{"compound": "monolayer puckered SnSe (free-standing) containing Si_Sn", "method": "hybrid DFT (HSE06)", "remark": "such sites, shapes and spins missed their lab check", "total spin moment, charge state 0 [μ_B]": 0.0, "minimum Si–Se distance for defect charge 0 [Å]": 2.41, "Bader charge of the Si atom in charge state 0 [e]": 0.96}
{"compound": "Pd2Si", "space_group": "P-62m, hexagonal", "system": "Ni substitutional on Si, the lowest of the inequivalent sites", "method": "RPBE on r2SCAN geometries", "remark": "not checked against measurements", "solution energy of Ni relative to bulk Ni and bulk Si [eV]": 1.88}
{"compound": "reaction Rh(cod)(Cp)* → Rh(cod)* + (Cp)* on Rh(111) precovered with 7.6 CO per nm²", "system": "1.57 nm² cell, cod: 1,5-cyclooctadiene", "method": "rev-vdW-DF2", "remark": "this method missed its lab check on clean surfaces' barriers; the path may rise further; only an estimate, as no saddle converged", "energy barrier for the surface reaction from the adsorbed initial state [eV]": 0.43}
{"compound": "InAlP2 in the P-4m2 structure with 3.12% substitution of In by Zn (3.4×10²⁰ cm⁻³)", "system": "ordered alloy, periodic array of neutral dopants, at the undoped r2SCAN lattice, no spin-orbit coupling", "method": "LAK on r2SCAN geometries", "remark": "not checked against measurements", "E_V − E_F (undoped host with the same number of holes in jellium) [eV]": 0.141}
{"compound": "clean C54 TiSi2(001) surface", "system": "surface Ti atom (bonded to 8 Si, and to Cl of the adsorbate; 0.1 Å above the adsorbate-free surface's top heavy atom; one of 2 alike) beside reacted PCl3 (split into P (on Si and Ti) and 3 × Cl (on Ti)), coverage 0.64 per nm²", "method": "r2SCAN ΔSCF on r2SCAN+rVV10 geometries", "remark": "its lab check passed, but had no case like this; the thin slab distorts; the surface is metastable, as it has a lower form; its calibration, in a metal, may not carry over; other products may be lower", "Ti 2p3/2 core-level binding energy relative to E_F (calibrated against one experimental peak) [eV]": 454.24}
{"compound": "wurtzite AlN(0001) film sandwiched between Ti-terminated TiN(111) electrodes under short-circuit conditions", "system": "8 cation planes thick, rock-salt TiN strained to fit the film, abrupt single-domain model, with 1 N added for each outermost cation at its top interface, at the top electrode", "method": "r2SCAN+rVV10", "remark": "this method missed its lab check; an electrode reconstructed; includes any change in the interface's bonding", "switching-induced shift of the electron injection barrier (P away from minus toward the electrode) [eV]": 0.75, "effective screening length [Å]": 0.025}
{"compound": "wurtzite GaN", "space_group": "P63mc, hexagonal", "system": "pair made of a Ge substitutional on Ga and the F interstitial, charge +1, spin 1/2, about C1 symmetry, nucleus: Ga with 4 N at 1.94 to 1.96 Å, 1.95 Å from the atom with the most spin", "method": "PBEsol on HSE06 geometries", "remark": "this charge is never the stable one", "nuclear quadrupole coupling constant (NQCC) of gallium-69 [MHz]": 15.7, "Voronoi spin population of the atom [electrons]": -0.004}
{"compound": "ZB GaAs", "system": "Sb substitutional on Ga, net spin 0 μB at charge +2 and 1 μB at charge +1", "method": "DFT (r2SCAN)", "remark": "such barriers missed their lab check, and real ones can be far lower", "activation barrier for capture of an electron at charge +2, Marcus model [eV]": 0.14, "classical barrier for hole capture at charge state +1 (configuration-coordinate diagram) [eV]": 0.17, "ΔE_b for h⁺ capture (Marcus), initial charge state +1 [eV]": 0.16}
{"compound": "rearranged form of bare monoclinic ZrO2(001), after adsorbing 11.2 HCl per nm²", "system": "removal of one surface atom as H2O(g), 1.07 nm² cell", "method": "RPBE//r2SCAN+rVV10", "remark": "not checked against measurements; a rebuilt layer, which a real surface needn't reach; an upper bound", "removal energy at the easiest site found, with any ligands taken from the surface [eV]": 0.49}
{"compound": "shorted metal-ferroelectric-metal structure of Pca2_1 Hf0.5Zr0.5O2(001) with Ti-terminated TiN(111) as top and bottom electrodes", "system": "8 cation planes thick, ordered alloy, rock-salt TiN strained to fit the film, abrupt single-domain model, polarization counted from cubic fluorite, with 1/2 O added for each outermost cation at its top interface, at the top electrode", "method": "r2SCAN+rVV10", "remark": "this method missed its lab check; electrons in the film probably pin an interface's barrier; includes any change in the interface's bonding", "switching-induced shift of the electron injection barrier (P away from minus toward the electrode) [eV]": 0.28}
{"compound": "InF3 (01-12)", "system": "reaction In(dmae)3* → In vacancy + In(dmae)3(g) (dmae = 2-dimethylaminoethoxide) at a top In atom (originally bonded to 6 F), 1.17 nm² cell", "method": "ωB97M-V//r2SCAN+rVV10", "remark": "not checked against measurements; crowded by its periodic images", "energy to desorb the etch product [eV]": 5.07}
{"compound": "V2N", "space_group": "P-31m, trigonal", "system": "migration of the Ti interstitial", "method": "RPBE on r2SCAN geometries", "remark": "not checked against measurements; a lower path may be missing", "barrier to long-range 3D migration [eV]": 1.49, "formation energy of the highest transition state for Ti migration, referenced to bulk Ti [eV]": 6.16, "activation energy for migration as a true interstitial, with no stop on a host atom's site [eV]": 0.87}
{"compound": "bare AlAs (110) surface", "system": "reaction Te(C2H5)2(g) → TeC2H5* + C2H5* (dissociative adsorption; TeC2H5 goes to the As atom and C2H5 to the Al atom) at two bonded surface atoms (bare Al and bare As), 1.36 nm² cell", "method": "rev-vdW-DF2//r2SCAN+rVV10", "remark": "r2SCAN+rVV10 missed its lab check on barriers", "activation energy E_a measured from the adsorbed state [eV]": 1.46, "transition-state energy relative to the separated reactants [eV]": 0.00, "activation barrier for the reverse reaction [eV]": 1.56}
{"compound": "amorphous Al2O3 with fluorine, reconstructed", "system": "recoil ejection of AlF2 from the surface, kick along the outward normal to the group AlF2 as a whole with ligands that it shared with its neighbours, which has 4 Al-O and 2 F-Al bonds to the surface and whose Al lies 2.99 Å below the highest atom, 1.11 nm² cell at 0 K", "method": "r2SCAN molecular dynamics", "remark": "not checked against measurements; a learned potential made the glass", "estimated residual outward kinetic energy of AlF2 after escape, for a recoil energy of 22.45 eV [eV]": 3.26, "estimated residual outward kinetic energy of AlF2 after escape, for a recoil energy of 23.28 eV [eV]": 5.25}
{"compound": "uncovered (111) face of copper", "system": "surface Cu atom (bonded to 9 Cu, and to F of the adsorbate; 0.1 Å above the adsorbate-free surface's top heavy atom; one of 2 alike) beside intact adsorbed GaF3, coverage 1.14 per nm²", "method": "r2SCAN+rVV10", "shortest Cu–Cu bond length [Å]": 2.50, "longest Cu–Cu bond length [Å]": 2.60, "Cu–F(ads) bond length [Å]": 2.06}
{"compound": "orthorhombic SrBi2Ta2O9", "space_group": "Cmc21, orthorhombic", "system": "Fe substitutional on Ta", "method": "r2SCAN with HSE06 band edges", "remark": "a further charge may be stable; this method missed its lab check", "most positive thermodynamically stable charge state [e]": 0.00, "lower limit of the stable charge states [e]": -3}
{"compound": "Ge(100)-(2×1) with every dimer capped by one OH and one H, the OH groups aligned on one side of the row", "system": "Zn atom (in C2H5Zn; bonded to C, and to 2 O of the surface) of reacted ZnEt2 (split into C2H6OZn (with OH from the slab, on O) and C2H5 (on Ge)), coverage 0.78 per nm²", "method": "r2SCAN+rVV10", "remark": "other products may be lower", "Zn–C bond length [Å]": 1.93, "shortest Zn(adsorbate)–O(surface) bond length [Å]": 1.84, "largest Zn(adsorbate)–O(surface) bond distance [Å]": 2.14, "vertical distance above the highest heavy atom of the adsorbate-free surface [Å]": 0.6}
{"compound": "HfO2 on GaN(0001)", "system": "Ga atom (bonded to 4 N at 1.90 to 1.98 Å; 1.9 Å from the defect's centre; 1.6 Å into the GaN from the interface at the N face (000-1) of GaN) at an N dangling bond (backed by three Ga) (charge -1; 0.9 Å into the GaN from the interface at the N face (000-1) of GaN) in a stack", "method": "PBEsol ΔSCF on HSE06 geometries", "remark": "atoms' shifts narrowly missed their lab check; one small model of the interface", "Ga 2p core-level shift (CLS) from the mean binding energy inside the GaN in the absence of the defect [eV]": -0.63, "initial-state Ga 2p CLS vs. the mean line of the defect-free GaN interior [eV]": -0.57, "Ga 2p core-level shift due to final-state screening, measured from the interior average of the GaN with the defect absent [eV]": -0.06}
{"compound": "gas-phase formation of Zn(SiCl3)Cl and SiCl4 from ZnCl2 and Si2Cl6 by silylation", "method": "CCSD(T)//ωB97X-D3(BJ)", "remark": "not checked against measurements; its basis overbinds saddles with such heavy atoms, so the barrier is probably too low", "ΔH‡ (298 K, singlet path, vs. separated reactants) [kJ mol⁻¹]": 156.3}
{"compound": "initially bare amorphous InGaZnO4, with O replaced by 2 Cl at 0.9 per nm²", "system": "recoil ejection of ZnCl from the surface, kick along the outward normal to the group ZnCl as a whole with ligands that it shared with its neighbours, which has 2 Zn-O, 1 Zn-Cl and 1 Cl-Zn bonds to the surface and whose Zn lies 1.37 Å below the highest atom, 1.16 nm² cell at 0 K, one trajectory after a recoil of 12.04 eV", "method": "r2SCAN molecular dynamics", "remark": "a learned potential made the glass", "force on the ZnCl group directed back towards the surface at 10.55 fs [eV/Å]": 1.90, "force on the ZnCl group directed back towards the surface at 22.09 fs [eV/Å]": 2.37, "force on the ZnCl group directed back towards the surface at 34.09 fs [eV/Å]": 2.70, "force on the ZnCl group directed back towards the surface at 47.01 fs [eV/Å]": 2.73, "force on the ZnCl group directed back towards the surface at 61.13 fs [eV/Å]": 2.86, "force on the ZnCl group directed back towards the surface at 75.32 fs [eV/Å]": 2.68}
{"compound": "RhSi", "space_group": "Pnma, orthorhombic", "system": "migration of the P interstitial, at rest P takes a site of Si and pushes that atom out, in the fastest direction, along [010], under 1 bar of P2, as if the solution stayed dilute and no compound formed", "method": "PBEsol + harmonic transition-state theory on rescaled r2SCAN geometries and vibrations", "remark": "not checked against measurements; the lowest interstitial has a host atom off its site, which may take a high barrier to reach; in the undisturbed crystal it would dissolve less, bind to vacancies more strongly and perhaps move faster; one saddle of the network is mostly a move of host atoms, with an assumed prefactor; one hop wasn't confirmed by a DFT saddle, so a barrier may be higher; reaching this path from the most stable site may cost more", "log₁₀ of the permeability Φ (atoms m⁻¹ s⁻¹) at 100 °C": -15.4, "log₁₀ of the permeability Φ (atoms m⁻¹ s⁻¹) at 400 °C": -1.0, "log₁₀ of the permeability Φ (atoms m⁻¹ s⁻¹) at 800 °C": 5.7}
{"compound": "a-In–Ga–Zn–O with cation ratio In:Ga:Zn = 1:2:1", "system": "Ga atom (bonded to 4 O; to 5 O without the defect; 3.52 Å from the defect) at interstitial H (charge -1; as a hydroxyl; nearest metals In at 2.7 Å, In at 2.9 Å, Ga at 3.1 Å, Ga at 3.2 Å and In at 3.2 Å)", "method": "LAK on r2SCAN geometries", "remark": "such values missed their lab check; a learned potential made the glass; metals trap two of the electrons, and in HSE06 such forms are almost never as stable as charge +1; includes a lasting rearrangement of the glass", "⁷¹Ga NMR quadrupolar coupling parameter C_Q [MHz]": 10.8}
{"compound": "gas-phase protolysis of the Ru–Cp bond in Ru(C2H5)Cp(CO)2 by HBr, giving Ru(C2H5)Br(CO)2 + CpH", "method": "ωB97M-V//ωB97X-D3(BJ)", "remark": "this method missed its lab check on transition metals' reaction enthalpies", "ΔH of reaction at 298 K [kJ mol⁻¹]": 88.9, "reaction Gibbs free energy (T = 100 °C, p = 1 bar) [kJ mol⁻¹]": 73.6, "reaction Gibbs free energy (T = 200 °C, p = 1 bar) [kJ mol⁻¹]": 69.5, "reaction Gibbs free energy (T = 300 °C, p = 1 bar) [kJ mol⁻¹]": 65.6, "reaction Gibbs free energy (T = 400 °C, p = 1 bar) [kJ mol⁻¹]": 61.7}
{"compound": "a-In–Ga–Zn–O with cation ratio In:Ga:Zn = 10:1:1", "system": "O atom (bonded to 3 In; 2.96 Å from the defect) at an O vacancy holding one H (charge -1; as H on metal; the missing O was bonded to 4 In; nearest metals In at 2.0 Å, In at 2.0 Å, In at 2.5 Å, In at 2.5 Å and Zn at 3.4 Å)", "method": "HSE06 on r2SCAN geometries", "remark": "such values missed their lab check; a learned potential made the glass; it may ionize in a larger cell; metals trap two of the electrons, and in HSE06 such forms are almost never as stable as charge +1", "¹⁷O quadrupole coupling constant (C_Q) [MHz]": 6.17}
{"compound": "Si3H8 adsorbed on Si-terminated IrSi(011) (axes b < a < c) precovered with 7.6 Si per nm²", "system": "1.57 nm² cell", "method": "r2SCAN+rVV10//rev-vdW-DF2", "remark": "the same calculation in rev-vdW-DF2 missed its lab check on clean surfaces", "adsorption energy E_ads (negative = bound) [eV]": -0.60}
{"compound": "W-site Pd in amorphous Ru46W28N26", "system": "mean over sites", "method": "RPBE on r2SCAN geometries", "remark": "not checked against measurements; a learned potential made the glass; only 2 sites gave a value; sites were chosen for an easy hop of the host's atom", "E_bind to an adjacent W vacancy (> 0 for attraction) [eV]": -0.08}
{"compound": "a-SiO2 surface at a coverage of 4.1 OH/nm²", "system": "band of the symmetric Si-O stretch of OH bonded to Si (one mode per cell) at the reacting site after the step O-H* + SiMe3Cl → O-SiMe3* + HCl, 1.5 nm² cell", "method": "rev-vdW-DF2", "remark": "one small patch, and a learned potential made the glass; the product may have lower forms", "average bond length for the stretching mode [Å]": 1.636}
{"compound": "NbAl3", "space_group": "I4/mmm, tetragonal", "system": "bound S–vacancy pair, with the vacancy on the Nb site,", "method": "r2SCAN+rVV10 on rescaled r2SCAN geometries", "remark": "not checked against measurements", "log10 of the vacancy-to-host-atom ratio at which half of the sulfur is trapped at 100 °C": -58.6, "log10 of the vacancy-to-host-atom ratio at which half of the sulfur is trapped at 400 °C": -32.8, "log10 of the vacancy-to-host-atom ratio at which half of the sulfur is trapped at 800 °C": -20.9}
{"compound": "a shorted capacitor of tetragonal (P4mm) PbZr0.5Ti0.5O3 (001) between Ir-ended IrAl(001) electrodes", "system": "16 cation planes thick, ending in (Zr,Ti)O2 below and PbO above, ordered alloy, CsCl-type IrAl strained to fit the film, abrupt single-domain model, polarized away from the top interface, planes counted from the interface that the polarization points away from", "method": "r2SCAN+rVV10", "remark": "not checked against measurements; the electrode is strained by up to 5.7%", "mean net Bader charge on the cations of cation layer 1 [e]": 1.38, "mean net Bader charge on the cations of cation layer 2 [e]": 2.45, "mean net Bader charge on the cations of cation layer 3 [e]": 1.40, "mean net Bader charge on the cations of cation layer 4 [e]": 2.47, "mean net Bader charge on the cations of cation layer 5 [e]": 1.40, "mean net Bader charge on the cations of cation layer 6 [e]": 2.47}
{"compound": "monoclinic HfO2", "system": "pair made of an In substitutional on Hf and a missing O atom, in its lowest form at each charge", "method": "DD-r2SCAN", "remark": "the supercell may bias an open shell's anisotropy; not checked against measurements", "lowest principal elastic dipole moment at charge +2 and E_F = E_v (positive sign: defect expands the lattice) [eV]": 0.7, "second-largest principal value of the elastic dipole tensor P_ij at q = +2 with the Fermi level at the valence band edge (positive sign for expansion) [eV]": 2.4, "largest principal value of the elastic dipole tensor in charge state +2 with the Fermi level at the VBM (positive for lattice expansion) [eV]": 6.9}
{"compound": "indium zinc oxide (amorphous, 5 In per 1 Zn)", "system": "In atom (bonded to 5 O at 2.07 to 2.22 Å) (the higher in coupling of 2 such), defect-free, quenched sample 7", "method": "LAK on r2SCAN geometries", "remark": "such values missed their lab check, which had only other elements; a learned potential made the glass", "quadrupole coupling constant C_Q of ¹¹⁵In [MHz]": 366}
{"compound": "amorphous Si3N4 with 4.3 F and 4.3 NH per nm²", "system": "surface N atom (bonded to H and Si, and to O of the adsorbate; 0.4 Å below the adsorbate-free surface's top heavy atom) beside reacted O3 (split into O (on N) and O2 (on Si)), coverage 0.86 per nm²", "method": "HSE06 ΔSCF on r2SCAN+rVV10 geometries", "remark": "its lab check passed, but had no case like this; one small patch, and a learned potential made the glass; the surface is metastable, as it has a lower form; other products may be lower", "N 1s core ionization energy (relative to the vacuum level of the surface with no adsorbate, calibrated using one experimental peak) [eV]": 405.49, "binding energy offset of the nitrogen 1s photoemission peak from the substrate's own peak [eV]": 2.58}